{"compound": "Mo6PtNi", "space_group": "P4/mmm", "method": "DFT-LDA", "density of electronic states g(E) within roughly 0.4 eV on either side of the Fermi level [states/eV per atom]": 0.899}
{"compound": "NbMo₄Pt₂Cu", "space_group": "No. 115", "system": "substitutional palladium impurity at the copper site (Pd(Cu)), 1-in-4 replacement", "method": "r2SCAN meta-GGA", "density of electronic states g(E) within roughly 0.4 eV on either side of the Fermi level [states/eV per atom]": 0.752}
{"compound": "HfTiAg2", "space_group": "P4mm", "method": "r2SCAN+D3(BJ)-ATM+SOC", "density of electronic states g(E) within roughly 0.4 eV on either side of the Fermi level [states/eV per atom]": 0.535}
{"compound": "Pt₇Al", "space_group": "No. 225", "method": "vdW-DF-cx", "density of electronic states g(E) within roughly 0.4 eV on either side of the Fermi level [states/eV per atom]": 0.990}
{"compound": "MgLa₂MnC", "space_group": "No. 123", "system": "substitutional nitrogen impurity at the carbon site (N(C)), 1-in-6 replacement", "method": "BEEF-vdW", "density of electronic states g(E) within roughly 0.4 eV on either side of the Fermi level [states/eV per atom]": 0.875, "near-EF spin polarization [%]": -13.85, "total spin magnetic moment of the cell [Bohr magnetons]": 11.65, "maximum site-projected spin moment [Bohr magnetons]": 2.921}
{"compound": "Y₂PtZn₃", "space_group": "No. 25", "system": "substitutional cadmium impurity at the zinc site (Cd(Zn)) (next to 2 Pt and 1 Zn), 1-in-24 replacement", "method": "HSEsol", "density of electronic states g(E) within roughly 0.4 eV on either side of the Fermi level [states/eV per atom]": 0.517}
{"compound": "TaNb₅As₂P₄", "space_group": "No. 8", "system": "neutral interstitial oxygen atom (Oᵢ), supercell of 36 atoms", "method": "v2-sregTM", "density of electronic states g(E) within roughly 0.4 eV on either side of the Fermi level [states/eV per atom]": 0.260}
{"compound": "Au5Ag4Zn4", "space_group": "P-1", "system": "neutral Au vacancy (next to 8 Au and 4 Zn), 26-atom cell", "method": "r2SCAN+SOC", "density of electronic states g(E) within roughly 0.4 eV on either side of the Fermi level [states/eV per atom]": 0.302}
{"compound": "Ti₂Au", "space_group": "No. 139", "system": "neutral gold-site vacancy (V(Au)), supercell of 27 atoms", "method": "HSE06 hybrid DFT", "density of electronic states g(E) within roughly 0.4 eV on either side of the Fermi level [states/eV per atom]": 0.434}
{"compound": "Nb₂NiS₄", "space_group": "No. 2", "method": "GFN1-xTB (tight binding)", "density of electronic states g(E) within roughly 0.4 eV on either side of the Fermi level [states/eV per atom]": 1.073}
{"compound": "CaRuBi₂O₈", "space_group": "No. 10", "system": "neutral oxygen-site vacancy (V(O)) (site 1 of 3), supercell of 24 atoms", "method": "DFT (PBEsol)", "density of electronic states g(E) within roughly 0.4 eV on either side of the Fermi level [states/eV per atom]": 0.453}
{"compound": "L10 AuCu", "system": "substitutional silver impurity at the gold site (Ag(Au)), 6.25% Ag doping", "method": "DFT (PBEsol)", "density of electronic states g(E) within roughly 0.4 eV on either side of the Fermi level [states/eV per atom]": 0.277}